Computed values

Q: What does r²SCAN give for WSI (space group F-43m)?
A: The volumetric mass density is 8.00 g/cm3, the signed distance to the hull of all other phases (positive above) is 76 meV/atom and the cohesive energy of the solid is 4.57 eV/atom.

Q: What does r²SCAN give for PbS (space group C2/m)?
A: The volumetric mass density is 6.98 g/cm3, the signed distance to the hull of all other phases (positive above) is 29 meV/atom and the cohesive energy of the solid is 3.52 eV/atom.
As measured, PbS (Fm-3m) has a cohesive energy of 570 kJ/mol, or 2.95 eV per atom (heats of formation). As measured, PbS (phase not stated) has a density of 7500 kg/m³, or 7.5 g/cm³ (cubic).

Task: estimate the r²SCAN+rVV10 result for half-Heusler ScPdBi.
Answer: volumetric mass density 8.95 g/cm3, signed distance to the hull of all other phases (positive above) -141 meV/atom and cohesive energy of the solid 4.65 eV/atom

Q: What does GGA-PBEsol give for K2Li5Sb2 (space group P-3m1)?
A: The volumetric mass density is 2.39 g/cm3 and the density of states at the Fermi energy is 0.16 per eV per atom.

Q: What does r²SCAN give for Tm2Cd6Zn (space group C2/m)?
A: The volumetric mass density is 9.29 g/cm3, the signed distance to the hull of all other phases (positive above) is 23 meV/atom and the density of states at the Fermi energy is 0.31 per eV per atom.

Q: What does r²SCAN+rVV10 give for Ti2Ga (space group P63/mmc)?
A: The volumetric mass density is 5.78 g/cm3, the signed distance to the hull of all other phases (positive above) is 0 meV/atom, the cohesive energy of the solid is 4.75 eV/atom and the density of states at the Fermi energy is 0.99 per eV per atom.

Task: estimate the r²SCAN result for arsenopyrite (FeAsS).
Answer: volumetric mass density 6.34 g/cm3, signed distance to the hull of all other phases (positive above) 5 meV/atom and cohesive energy of the solid 3.86 eV/atom
Measurements on it find a density of 6.2 g/cm³ (arsenopyrite).

Q: What does r²SCAN+rVV10 give for Sn2GeCl6 (space group P21/c)?
A: The volumetric mass density is 3.70 g/cm3 and the cohesive energy of the solid is 3.21 eV/atom.

Task: estimate the r²SCAN result for D022 TiAl3.
Answer: volumetric mass density 3.41 g/cm3, signed distance to the hull of all other phases (positive above) 9 meV/atom and density of states at the Fermi energy 0.40 per eV per atom
Experiment gives TiAl3 (I4/mmm) a density of 3.3 g/cm³.

Task: estimate the r²SCAN result for Pd2CuIn (space group I4/mmm).
Answer: volumetric mass density 10.67 g/cm3, signed distance to the hull of all other phases (positive above) -18 meV/atom, cohesive energy of the solid 4.07 eV/atom and density of states at the Fermi energy 0.24 per eV per atom

Q: What does r²SCAN give for HfPtSi (space group F-43m)?
A: The volumetric mass density is 11.92 g/cm3, the signed distance to the hull of all other phases (positive above) is 54 meV/atom and the cohesive energy of the solid is 6.68 eV/atom.

Q: What does r²SCAN give for NaAlS2 (space group R-3m)?
A: The volumetric mass density is 2.65 g/cm3 and the cohesive energy of the solid is 4.02 eV/atom.

Task: estimate the r²SCAN result for NaZrO(PO4) (space group C2/c).
Answer: volumetric mass density 3.65 g/cm3, signed distance to the hull of all other phases (positive above) 17 meV/atom and cohesive energy of the solid 5.98 eV/atom

Task: estimate the r²SCAN result for ordered In0.5Ga0.5S (space group P63mc).
Answer: volumetric mass density 4.14 g/cm3, signed distance to the hull of all other phases (positive above) 37 meV/atom and cohesive energy of the solid 3.49 eV/atom

Q: What does r²SCAN give for KNb4O6 (space group P4/mmm)?
A: The volumetric mass density is 5.93 g/cm3, the signed distance to the hull of all other phases (positive above) is -12 meV/atom, the cohesive energy of the solid is 6.45 eV/atom and the density of states at the Fermi energy is 0.26 per eV per atom.

Q: What does r²SCAN give for Nb6GaTe (space group Pm-3)?
A: The volumetric mass density is 8.81 g/cm3, the signed distance to the hull of all other phases (positive above) is 9 meV/atom, the cohesive energy of the solid is 5.72 eV/atom and the density of states at the Fermi energy is 1.11 per eV per atom.

Task: estimate the r²SCAN result for LiAlS2 (space group P41212).
Answer: volumetric mass density 1.98 g/cm3, signed distance to the hull of all other phases (positive above) 31 meV/atom and cohesive energy of the solid 4.21 eV/atom

Task: estimate the r²SCAN result for MgCuSn (space group P4/nmm).
Answer: volumetric mass density 5.92 g/cm3, signed distance to the hull of all other phases (positive above) 58 meV/atom, cohesive energy of the solid 3.09 eV/atom and density of states at the Fermi energy 0.27 per eV per atom

Q: What does r²SCAN give for Pd2CuAl3 (space group P-3m1)?
A: The volumetric mass density is 7.17 g/cm3, the signed distance to the hull of all other phases (positive above) is 16 meV/atom, the cohesive energy of the solid is 4.50 eV/atom and the density of states at the Fermi energy is 0.21 per eV per atom.

Q: What does r²SCAN give for Pd3V2S8 (space group Pbam)?
A: The volumetric mass density is 4.48 g/cm3, the signed distance to the hull of all other phases (positive above) is 39 meV/atom and the cohesive energy of the solid is 4.15 eV/atom.

Task: estimate the GGA-PBEsol result for YNb4TcOs4 (space group P4/mmm).
Answer: volumetric mass density 13.24 g/cm3 and density of states at the Fermi energy 0.79 per eV per atom

Q: What does r²SCAN give for KSr2Ni3N3 (space group Pmmm)?
A: The volumetric mass density is 4.47 g/cm3, the signed distance to the hull of all other phases (positive above) is 17 meV/atom, the cohesive energy of the solid is 4.09 eV/atom and the density of states at the Fermi energy is 0.36 per eV per atom.

Q: What does r²SCAN+rVV10 give for TaAs2 (space group C2/m)?
A: The volumetric mass density is 10.24 g/cm3, the signed distance to the hull of all other phases (positive above) is -123 meV/atom, the cohesive energy of the solid is 5.38 eV/atom and the density of states at the Fermi energy is 0.07 per eV per atom.
Measurements on it find a density of 10.34 g/cm³ (NbAs2 type, X-ray density, X-ray diffraction).

Task: estimate the r²SCAN+rVV10 result for KNa2NiSn3 (space group Cmcm).
Answer: volumetric mass density 4.12 g/cm3, signed distance to the hull of all other phases (positive above) 104 meV/atom, cohesive energy of the solid 2.83 eV/atom and density of states at the Fermi energy 0.24 per eV per atom

Q: What does r²SCAN give for LiPtAuIn4 (space group P4/mmm)?
A: The volumetric mass density is 10.16 g/cm3, the signed distance to the hull of all other phases (positive above) is 28 meV/atom, the cohesive energy of the solid is 3.36 eV/atom and the density of states at the Fermi energy is 0.26 per eV per atom.

Q: What does r²SCAN give for La2LuSn (space group P4/mmm)?
A: The volumetric mass density is 7.90 g/cm3, the signed distance to the hull of all other phases (positive above) is 92 meV/atom, the cohesive energy of the solid is 4.33 eV/atom and the density of states at the Fermi energy is 0.91 per eV per atom.

Task: estimate the GGA-PBEsol result for Ni3TlN (space group Pm-3m).
Answer: volumetric mass density 11.47 g/cm3 and density of states at the Fermi energy 0.43 per eV per atom

Q: What does GGA-PBEsol give for L10 CuAu (space group P4/mmm)?
A: The volumetric mass density is 15.23 g/cm3 and the density of states at the Fermi energy is 0.30 per eV per atom.
Experiment gives CuAu (tetra-auricupride, P4/mmm) a density of 15.03 g/cm³.

Q: What does r²SCAN+rVV10 give for YCl3 (space group P63/m)?
A: The volumetric mass density is 3.45 g/cm3 and the cohesive energy of the solid is 4.77 eV/atom.
Experimentally, YCl3 (C2/m) has a density of 2.67 g/cm³ and a cohesive energy of 4.64 eV per atom (heats of formation).

Task: estimate the r²SCAN result for LaCoGe (space group P4/nmm).
Answer: volumetric mass density 7.15 g/cm3 and density of states at the Fermi energy 0.44 per eV per atom

Task: estimate the r²SCAN result for KMnSb (space group P4/nmm).
Answer: volumetric mass density 4.03 g/cm3, signed distance to the hull of all other phases (positive above) -172 meV/atom and cohesive energy of the solid 2.77 eV/atom

Task: estimate the r²SCAN result for NbNi6Al (space group P63/mmc).
Answer: volumetric mass density 8.51 g/cm3, signed distance to the hull of all other phases (positive above) 61 meV/atom, cohesive energy of the solid 5.05 eV/atom and density of states at the Fermi energy 0.16 per eV per atom